r2SCAN+rVV10 gives SrY2PdO5 (strontium yttrium palladium oxide) in P4/mbm a heat of formation of -3.00 eV/atom.

DFT (r2SCAN) gives the Gd-Nb-Pt compound GdNbPt6 in Fm-3m a heat of formation of -0.82 eV/atom.

DFT (r2SCAN) predicts that the Eu-Pd-Cu compound Eu2Pd6Cu in Fm-3m has a heat of formation of -0.48 eV/atom.

DFT (PBE) predicts that Ta7Rh3B8 (tantalum rhodium boride) in P6/mmm has a heat of formation of -0.70 eV/atom.